DFT results

When the reaction N-H* + N-Si(SiCl3)Cl2* → (N)2Si(SiCl3)Cl* + HCl (later ligand exchange; following N-H* + Si2Cl6 → N-Si(SiCl3)Cl2* + HCl; the grafted Si is bonded to one NH of the surface; SiCl3 = trichlorosilyl) on β-phase Si3N4(0001) with surface group densities of 6.0 nm⁻² (NH2) and 6.0 nm⁻² (NH) (1.50 nm² cell) is calculated with RPBE//r2SCAN+rVV10 (remark: not checked against measurements; may be largely strain; other bonds change too), the energy of reaction to the separated products is 1.44 eV, the ΔE_rxn (adsorbed products, before desorption) is 0.97 eV and the E_des of the gaseous product is 0.47 eV.

When an In atom (with a share of the trapped electrons; neighbours O at 2.16, 2.22, 2.24, 2.27 and 2.36 Å; nearest metal Ga at 2.76 Å; 4.39 Å from the defect) at interstitial H (charge -1; as a hydroxyl; nearest metals Zn at 2.3 Å, Zn at 2.5 Å, In at 2.6 Å, In at 2.6 Å and Ga at 3.0 Å) in non-crystalline InGaZnO4 formed by cooling at 3 kelvin per picosecond is calculated with HSE06 ΔSCF on r2SCAN geometries (remark: not checked against measurements; a learned potential made the glass; it may ionize in a larger cell; metals trap two of the electrons, and in HSE06 such forms are almost never as stable as charge +1; without the cell's charged background, about 0.2 eV higher per unit of positive charge), the ΔEB(In 3d) with respect to the pristine-film In average is -1.16 eV.

We ran r2SCAN-D4//ωB97X-D3(BJ) on gaseous In(OEt)3 (name: triethoxoindium) (remark: not checked against measurements) and found that its VIE is 8.65 eV, its IP_ad is 8.34 eV, its adiabatic EA is 1.60 eV and its VDE (anion) is 2.63 eV.

We ran PW6B95-D3(BJ)//ωB97X-D3(BJ) on gaseous Mo(HCOO)(OH)Cl2 (remark: the singlet is spin-contaminated, so the true gap may be twice this) and found that its spin-state splitting (singlet minus triplet) is 33.6 kJ mol⁻¹.

When Rh(211) with adsorbed BCl is calculated with optB88-vdW//rev-vdW-DF2 (remark: the same calculation in rev-vdW-DF2 missed its lab check), the formation energy w.r.t. BH3(g) + HCl(g) + H2(g) is -3.00 eV.

When the splitting of the BN adsorbate into boron and nitrogen adatoms on the silicon-terminated (011) face of IrSi (unit-cell edges b < a < c) is calculated with r2SCAN+rVV10//rev-vdW-DF2 (remark: the same calculation in rev-vdW-DF2 missed its lab check), the activation energy from the adsorbed reactant is 2.96 eV.

When Fe in place of Ti paired with a vacancy of O at the 180° domain wall on (100) in tetragonal BaTiO3 (with a and b clamped to SrTiO3, charge +1, defect at (0.5, 0.5, 0.5) and (0.5, 0.5, 0) of the non-polar parent's cell, one defect per 65 Å² of wall) is calculated with r2SCAN+rVV10, the shortest Fe bond length at the most stable site at the domain wall is 1.92 Å, the q_Bader(Fe) at the most stable domain-wall site is 1.76 e, the magnetic moment of Fe (at its best place at the wall) is 3.96 μB, the smallest Fe bond length, lower-energy domain is 1.93 Å, the net Bader charge of Fe in the lower-energy domain is 1.76 e and the magnetic moment of Fe (in its preferred domain) is 3.96 μB.

We ran DFT (r2SCAN) on Mo_Al at the Σ5 (310)[001] STGB of CsCl-type NiAl (substituting for Al 1.9 Å from the boundary plane, one solute atom per 0.78 nm²) (remark: not checked against measurements) and found that its impurity segregation energy with respect to a substitutional lattice site in bulk NiAl (negative if bound) is -0.44 eV.

We ran a collision-limit estimate on r2SCAN-D4//PBE0-D3(BJ) on the gas-phase reaction SbMe2F → SbMe2 + F (remark: not checked against measurements) and found that its common logarithm of an upper bound on the high-pressure-limit rate constant in s⁻¹ at 200 °C is -33.6, its common logarithm of an upper bound on the high-pressure-limit rate constant in s⁻¹ at 300 °C is -24.8 and its common logarithm of an upper bound on the high-pressure-limit rate constant in s⁻¹ at 400 °C is -18.6.

When an additional In atom dissolved in a-SiC:H (42% H) (Fermi level at mid-gap) is calculated with DFT (r2SCAN) (remark: not checked against measurements; the glass is a bond-switching model; no lower charge was tried), the most stable charge state is 0.00 e.

When a Si atom (in Cl2Si; bonded to 2 Cl, and to 2 O of the surface) of reacted SiCl4 (split into Cl2Si (on O) and 2 × Cl (on Al)) on clean amorphous Al2O3 (coverage 0.90 per nm²) is calculated with PBEsol ΔSCF on r2SCAN+rVV10 geometries (remark: not checked against measurements; one small patch, and a learned potential made the glass; other products may be lower), the Si 2p3/2 core-level shift with respect to Si bound to 4 Cl atoms in gaseous SiCl4 is -0.53 eV.

We ran a mean-field microkinetic model on r2SCAN+rVV10//rev-vdW-DF2 (worse than guessing on published processes) on thermal ALD of CoSi on Co/Si-terminated CoSi(100) from Co(CH2CHCH2)(CO)3, then Si2Cl6, then H2 (doses: 10 Pa for 2 s then 100 Pa for 10 s then 100 Pa for 10 s, with 5 s purges) (remark: this model missed its lab check; growth from the precursor alone may be false; the model has no sink for the precursor's carbon, so any that stays limits growth; the slab's lower magnetic state isn't used; self-limited growth) and found that its net Co loading per cycle at T = 400 °C is 5.8 atoms/nm² and its net Si loading per cycle at T = 400 °C is 5.8 atoms/nm².

When substitutional Mg on the Dy site (MgDy) in cubic Dy2O3 (on the 8a site with 6 O neighbours at a mean 2.28 Å) is calculated with DD-RSH-CAM, the d_min(Mg–O), q = +3 is 1.91 Å, the Mg displacement from the ideal lattice site, charge state +3 is 0.65 Å, the d_min(Mg–O), q = +2 is 1.97 Å, the Mg displacement from the ideal lattice site, charge state +2 is 0.52 Å, the d_min(Mg–O), q = +1 is 2.00 Å and the Mg displacement from the ideal lattice site, charge state +1 is 0.34 Å.

We ran DFT (r2SCAN) on w-GaN:Sc with Sc at 50% of cation sites ((0001) film at -3% biaxial strain, one quasi-random Ga24Sc24N48 cell, single domain) (remark: not checked against measurements) and found that its piezoelectric constant e33 is 1.22 C m⁻², its piezoelectric constant e31 is -0.64 C m⁻², its piezoelectric constant e15 is -0.36 C m⁻² and its effective piezoelectric stress coefficient e31,f of a clamped film is -1.32 C m⁻².

When the gas-phase dissociative electron attachment e⁻ + Co(CO)2(NO)(NH3) → Co(CO)2(NO)⁻ + NH3 is calculated with B2GP-PLYP-D3(BJ)//ωB97X-D3(BJ) (remark: not checked against measurements), the minimum energy thermochemically required for the reaction at 0 K is -0.63 eV.

When HI on clean W(110) (coverage 0.88 per nm², intact) is calculated with r2SCAN+rVV10 (remark: at best metastable, as a reacted form is lower in r2SCAN+rVV10), the net charge of the adsorbed species by Bader partitioning is -0.07 e and the ΔΦ is -0.59 eV.

When (Mg, Ta)-codoped w-GaN with Mg on 25% and Ta on 12.5% of cation sites (stress-free, one quasi-random Ga30Mg12Ta6N48 cell, uniform polarization reversal through the layered hexagonal structure) is calculated with DFT-PBEsol (remark: not checked against measurements), the polarisation switching barrier is 195.4 meV per formula unit, the ΔE(reversed − initial), same dopant site occupancy is 1.4 meV per formula unit and the Ps = ΔP/2 along the c axis is 125.1 μC/cm2.

When monoclinic Hf0.5Zr0.5O2, space group P21/c, doped with beryllium (9.38% of cation sites) and containing 4.69% compensating oxygen vacancies (stress-free, one quasi-random Zr15Hf14Be3O61 cell) is calculated with DFT (LDA) (remark: not checked against measurements), the calculated energy gap (counting any defect levels) is 3.5 eV.

We ran transition-state theory on optB88-vdW//r2SCAN+rVV10 on the reaction [C6H6N]* + SiH2I2 → I* + [C6H6N]SiH2I at a full inhibitor layer of aniline (bound by aniline → C6H6N* + ½ H2; 5.4 per nm²) on clean (111) facet of Cu (1.48 nm² cell, gas at 10 Pa) (remark: not checked against measurements; a lower path may exist; from a constrained structure, not a true saddle; with estimated vibrations) and found that its log10 of the first-order rate constant for reaction of the adsorbed species, in s⁻¹, at 400 °C is -22.3.

We ran rev-vdW-DF2 on MoOCl4 on clean Co(0001) (coverage 1.19 per nm², intact) (remark: the same calculation in r2SCAN+rVV10 missed its lab check; at best metastable, as a reacted form is lower in r2SCAN+rVV10) and found that its adsorbate binding energy Eb (more negative = stronger binding) is -3.59 eV.

When CH3C(CH2)NC* → CH3C(CH2)N* + C* on Ni/Si-terminated NiSi(111) is calculated with rev-vdW-DF2 (remark: this method missed its lab check; the surface itself rearranges; the barrier may be far too high, as the path may not begin at the reactant's lowest pose), the activation energy from the adsorbed reactant is 1.40 eV.

When AlMe3 adsorbed on bare α-MoO3(010) (coverage 0.77 per nm², intact) is calculated with r2SCAN+rVV10 (remark: not checked against measurements; the gap nearly closes, so it's sensitive to the cell and method; at best metastable, as a reacted form is lower in r2SCAN+rVV10), the adsorption energy with respect to half a free trimethylaluminum dimer is -0.30 eV.

We ran rev-vdW-DF2 on SiCl4 on the silicon-terminated PtSi(011) surface, Miller index referred to axes b < a < c and found that its adsorption-induced change in zero-point energy is 0.02 eV, its net charge of the adsorbed species by Bader analysis is -0.04 e, its ΔΦ_ads at an area of 1.58 nm² per adsorbate is -0.09 eV and its wavenumber of the stiffest harmonic adsorbate mode is 592 cm⁻¹.

When the gas-phase dissociative ionization e⁻ + InMe(NCO) → In(NCO)⁺ + CH3 + 2 e⁻ is calculated with PBE0-D3(BJ)//ωB97X-D3(BJ) (remark: not checked against measurements), the minimum energy thermochemically required for the reaction at 0 K is 9.98 eV.

When TiO2 (anatase, 24 f.u.) with 2 of the Ti sites occupied by Ga and 1 of the O sites vacant (lowest arrangement found, stress-free) is calculated with DFT (LDA) (remark: the same calculation in r2SCAN+rVV10 missed its lab check; these methods wrongly put other TiO2 phases below rutile), the energy relative to rutile is -20.2 meV per formula unit.

When Al(acac)(CH3) adsorbed on Al/Rh-terminated RhAl(110) (acac: acetylacetonate) is calculated with rev-vdW-DF2, the nearest surface Rh distance from adsorbate Al is 2.51 Å, the shortest bond between an Al atom of the adsorbate and an Al atom of the surface is 2.77 Å, the nearest surface Rh distance from adsorbate C is 2.24 Å, the nearest surface Al distance from adsorbate O is 1.87 Å, the Al-C bond length of the adsorbed species is 1.96 Å and the longest carbon-carbon bond length in the adsorbate is 1.52 Å.

When a wurtzite-phase GaN (0001) layer between two grounded B-terminated ZrB2 (0001) contacts (8 cation planes thick, AlB2-type ZrB2 strained to fit the film, abrupt single-domain model) is calculated with PBEsol with a finer k-mesh on r2SCAN+rVV10 geometries (remark: the same calculation in r2SCAN+rVV10 missed its lab check; sensitive to the k-mesh; a band edge is near the Fermi level in r2SCAN+rVV10, so carriers may spill into the film; includes any change in the interface's bonding), the electron barrier with polarization pointing away from the electrode minus that with it pointing toward the electrode is -1.29 eV.

When the gas-phase dissociative electron attachment e⁻ + SiMe3(OCH2CF3) → SiMe3⁻ + OCH2CF3 is calculated with B2GP-PLYP-D3(BJ)//ωB97X-D3(BJ) (remark: not checked against measurements), the minimum energy thermochemically required for the reaction at 0 K is 4.38 eV.

We ran DD-PBE0 on HSE06 geometries on substitutional N on the Si site (NSi) in zinc-blende Si0.5Ge0.5 (an ordered alloy, charge 0, spin 1/2, about Td symmetry, nucleus: N with 4 Ge at 2.11 to 2.13 Å, part of the defect, 2.11 Å from the atom with the most spin) and found that its isotropic ¹⁴N hfcc is 204 MHz, its nitrogen-14 anisotropic hyperfine parameter (A∥ − a)/2 is 0.00 MHz, its ¹⁴N NQCC is 0.00 MHz and its integrated spin magnetization in the atom's Voronoi volume is 0.085 electrons.

We ran DFT (r2SCAN) on Al at an interstitial site (Al_{i}) in ferroelectric orthorhombic ZrO2 and found that its QTAIM charge of the Al atom with the defect in the +3 charge state is 2.58 e, its QTAIM charge of the Al atom with the defect in the +1 charge state is 1.98 e, its QTAIM charge of the Al atom with the defect in the 0 charge state is 2.02 e and its QTAIM charge of the Al atom with the defect in the -1 charge state is 2.06 e.

We ran HSE06 ΔSCF on r2SCAN geometries on a Zn atom (with a share of the trapped electrons; neighbours O at 1.96, 1.99 and 2.48 Å; nearest metal Zn at 2.40 Å; 1.63 Å from the defect) at an O vacancy (charge 0; the missing O was bonded to 1 In, 1 Ga and 2 Zn; nearest metals Zn at 1.6 Å, Zn at 1.7 Å, In at 2.1 Å, Ga at 2.9 Å and Ga at 3.7 Å) in amorphous In-Ga-Zn-O (In:Ga:Zn = 1:1:2) (remark: not checked against measurements; a learned potential made the glass; includes a lasting rearrangement of the glass) and found that its ΔEB(Zn 2p) with respect to the pristine-film Zn average is 0.08 eV.

We ran DFT (r2SCAN) on substitutional Si on the Zr site (SiZr) in triclinic ordered Hf0.5Zr0.5O2 in P-1, no. 2 (an ordered alloy) and found that its d_min(Si–O), q = +4 is 1.69 Å, its Si displacement from the ideal lattice site, charge state +4 is 0.55 Å, its d_min(Si–O), q = +2 is 1.66 Å, its Si displacement from the ideal lattice site, charge state +2 is 0.65 Å, its d_min(Si–O), q = 0 is 1.65 Å and its Si displacement from the ideal lattice site, charge state 0 is 0.52 Å.